- ZrSn2S2Se4 (space group C2/m), at 1 GPa: r2SCAN+D3(BJ) longest Zr–X distance (X = first-shell neighbor) 2.728 Å, volumetric strain -3.299 %
- Zr6Al2GaC3 (space group C2/m), (001) in-plane biaxial strain of -2%: r2SCAN longest Zr–X distance (X = first-shell neighbor) 2.283 Å, strain along the (001) plane normal 1.225 %